| compound | space group | method | result |
|---|---|---|---|
| CoRhZnGe | F-43m | r2SCAN | elastic stiffness constant C11 245 GPa; elastic stiffness constant C12 154 GPa; elastic stiffness constant C44 79.6 GPa |
| CaIn4Se7 | Pmn21 | r2SCAN+rVV10 | elastic stiffness constant C11 40.1 GPa; elastic stiffness constant C12 14.5 GPa; elastic stiffness constant C13 9.0 GPa; elastic stiffness constant C22 42.8 GPa; elastic stiffness constant C23 3.5 GPa; elastic stiffness constant C33 35.3 GPa |
| InGaSnO5 | P2/m | r2SCAN | elastic stiffness constant C46 -2.2 GPa |
| BaSr2Al2Sb4 | C2/m | r2SCAN+rVV10 | elastic stiffness constant C44 13.4 GPa; elastic stiffness constant C55 16.6 GPa; elastic stiffness constant C66 18.8 GPa; elastic stiffness constant C15 4.2 GPa; elastic stiffness constant C25 -1.2 GPa; elastic stiffness constant C35 2.9 GPa |
| CaRu2Zn3 | P6/mmm | r2SCAN | elastic stiffness constant C11 161 GPa; elastic stiffness constant C12 75.1 GPa; elastic stiffness constant C13 92.8 GPa; elastic stiffness constant C33 275 GPa; elastic stiffness constant C44 66.8 GPa |
| ScRu3Al2 | Cmmm | r2SCAN | elastic stiffness constant C11 293 GPa; elastic stiffness constant C12 126 GPa; elastic stiffness constant C13 125 GPa; elastic stiffness constant C22 311 GPa; elastic stiffness constant C23 138 GPa; elastic stiffness constant C33 268 GPa |
| SrCaSn | P21/m | r2SCAN | elastic stiffness constant C46 -2.2 GPa |
| YSc2GaO | P4/mmm | r2SCAN | elastic stiffness constant C11 184 GPa; elastic stiffness constant C12 84.3 GPa; elastic stiffness constant C13 48.1 GPa; elastic stiffness constant C33 199 GPa; elastic stiffness constant C44 51.1 GPa; elastic stiffness constant C66 73.2 GPa |
| CsH2Br3 | C2/c | r2SCAN+rVV10 | elastic stiffness constant C11 26.1 GPa; elastic stiffness constant C12 13.5 GPa; elastic stiffness constant C13 5.2 GPa; elastic stiffness constant C22 17.8 GPa; elastic stiffness constant C23 6.6 GPa; elastic stiffness constant C33 17.8 GPa |
| Sc4HfCo5 | P4/mmm | r2SCAN | elastic stiffness constant C11 216 GPa; elastic stiffness constant C12 61.7 GPa; elastic stiffness constant C13 58.1 GPa; elastic stiffness constant C33 208 GPa; elastic stiffness constant C44 64.9 GPa; elastic stiffness constant C66 66.6 GPa |
| TiV3O8 | P1 | r2SCAN+U | elastic stiffness constant C11 248 GPa; elastic stiffness constant C12 114 GPa; elastic stiffness constant C13 122 GPa; elastic stiffness constant C22 279 GPa; elastic stiffness constant C23 131 GPa; elastic stiffness constant C33 286 GPa |
| BaTa4O11 | R32 | r2SCAN | elastic stiffness constant C11 233 GPa; elastic stiffness constant C12 224 GPa; elastic stiffness constant C13 106 GPa; elastic stiffness constant C33 365 GPa; elastic stiffness constant C44 106 GPa; elastic stiffness constant C14 -5.5 GPa |
| Ta6FeAl | Pm-3 | r2SCAN | elastic stiffness constant C11 372 GPa; elastic stiffness constant C12 96.6 GPa; elastic stiffness constant C44 74.7 GPa |
| FeTa2F12 | P-1 | r2SCAN+U+rVV10 | elastic stiffness constant C45 0.3 GPa; elastic stiffness constant C46 0.5 GPa; elastic stiffness constant C56 -5.2 GPa |
| YNiCuSn | F-43m | r2SCAN | elastic stiffness constant C11 156 GPa; elastic stiffness constant C12 87.0 GPa; elastic stiffness constant C44 43.0 GPa |
| ZnSn2Se4 | C2 | r2SCAN+rVV10 | elastic stiffness constant C44 9.8 GPa; elastic stiffness constant C55 12.2 GPa; elastic stiffness constant C66 20.9 GPa; elastic stiffness constant C15 2.2 GPa; elastic stiffness constant C25 -2.6 GPa; elastic stiffness constant C35 1.0 GPa |
| BiMgCrO5 | P21/c | r2SCAN+U | elastic stiffness constant C11 114 GPa; elastic stiffness constant C12 41.0 GPa; elastic stiffness constant C13 36.8 GPa; elastic stiffness constant C22 157 GPa; elastic stiffness constant C23 55.7 GPa; elastic stiffness constant C33 116 GPa |
| Rh7Pt2 | P-31m | r2SCAN | elastic stiffness constant C11 495 GPa; elastic stiffness constant C12 185 GPa; elastic stiffness constant C13 164 GPa; elastic stiffness constant C33 511 GPa; elastic stiffness constant C44 131 GPa; elastic stiffness constant C15 29.9 GPa |
| MgMoB4 | P6/mmm | r2SCAN | elastic stiffness constant C11 604 GPa; elastic stiffness constant C12 80.3 GPa; elastic stiffness constant C13 52.1 GPa; elastic stiffness constant C33 394 GPa; elastic stiffness constant C44 134 GPa |
| V3Ir2Pt3 | Immm | r2SCAN | elastic stiffness constant C44 199 GPa; elastic stiffness constant C55 145 GPa; elastic stiffness constant C66 179 GPa |
| strontium dihydride (SrH2) | P63/mmc | r2SCAN | elastic stiffness constant C11 87.9 GPa; elastic stiffness constant C12 48.4 GPa; elastic stiffness constant C13 17.2 GPa; elastic stiffness constant C33 53.3 GPa; elastic stiffness constant C44 35.6 GPa |
| SrCuIn4 | Cmcm | r2SCAN | elastic stiffness constant C44 21.7 GPa; elastic stiffness constant C55 37.9 GPa; elastic stiffness constant C66 21.4 GPa |
| Ag2AlAsS4 | P1 | r2SCAN | elastic stiffness constant C11 28.7 GPa; elastic stiffness constant C12 21.9 GPa; elastic stiffness constant C13 24.8 GPa; elastic stiffness constant C22 38.7 GPa; elastic stiffness constant C23 29.8 GPa; elastic stiffness constant C33 57.9 GPa |
| K3Au5Tl | Imma | r2SCAN | elastic stiffness constant C44 23.2 GPa; elastic stiffness constant C55 21.0 GPa; elastic stiffness constant C66 11.0 GPa |